DFT results

* SnGe [#164], phosphorus replacing germanium (next to 1 Ge and 3 Sn), x_P = 25%: r2SCAN electronic density of states near the Fermi level (within about 0.4 eV) 0.190 states/eV per atom